1. InAu2AsTe4 (P1, no. 1): r²SCAN (remark: doubtful) hole mass (harmonic mean over directions) 0.403 m_e
2. Ca2V2O7 (C2/m, no. 12): r²SCAN+D3(BJ) (remark: doubtful) hole mass (harmonic mean over directions) 3.567 m_e